Simulation summary

Ga3AlIn2N6 in No. 157 | r2SCAN | electron effective mass 0.16 m_e
Rb3K3Cu2O2 in No. 115 | PBE (remark: doubtful: the gap is so narrow that the bands may be inverted) | electron effective mass 0.32 m_e
ordered In0.5Al0.5Sb in No. 216 | PBE | electron effective mass 0.05 m_e
α-silicon nitride in No. 159, +0.8% biaxial strain in the (11-20) plane | PBE | electron effective mass 0.67 m_e [experimental value: Si3N4 (amorphous): electron mass = 0.5 m_e (film, approximate value)]
BaCaYTaO6 in No. 216 | WC | electron effective mass 0.59 m_e
lanthanum gallate in No. 74, +1.5% uniaxial strain along [001], other dimensions held | PBE | electron effective mass 0.40 m_e
rutile-type calcium bromide, at 2 GPa | PBE | electron effective mass 0.77 m_e
PZT 50/50 in No. 99, +1.5% uniaxial strain along [100], other dimensions held | PBE | electron effective mass 0.87 m_e